Calculated properties

baddeleyite-type hafnium dioxide, V_Hf-W_Hf associate by DFT-HSE06 (remark: W_Hf–v_Hf can rearrange into a lower defect) → defect magnetic moment μ in the q = -2 state 0 Bohr magnetons, defect magnetic moment μ in the q = -3 state 1 Bohr magnetons